Computed values

Compound, Space group, Case, Theory, Remark, Result, expt.
Ca3SiS, P3m1, -, r²SCAN+SOC, doubtful: it includes the strain energy of another functional's geometry, formation energy per atom -1.0 eV atom⁻¹, -
Hf2TiO6, Immm, using the Hf2ZrO6 cell parameters, PBE0, -, theoretical minimum direct band gap 3.832 eV, -
La2O3, P6/mmm, -, GW (G0W0 from PBE), -, theoretical VBM–CBM gap 2.6 eV, "La2O3 (P-3m1): band gap = 6.0 eV (indirect, approximate)"
CrCdTe2, R3m, on the lattice of CrMnTe2, PBEsol, -, theoretical VBM–CBM gap 0.0 eV, -
ZrO2, P42/nmc, -, PBE, -, static dielectric constant ε_0 92, "static permittivity = 26 (tetragonal, ceramic, 298 K, at 100 kHz)"
ordered Ga0.5Al0.5As0.25P0.75, Fmm2, +2% [010] uniaxial strain, GFN1-xTB (tight binding), -, V/N 22 A^3/atom, -
W5Mo, Cmmm, -, MACE-MPA-0 (machine-learned potential), -, formation energy per atom 0.0 eV atom⁻¹, -
BaSnCSe, R3m, at 2 gigapascals, optB88-vdW, -, ⟨v_F⟩ 2.100 10⁵ m/s, -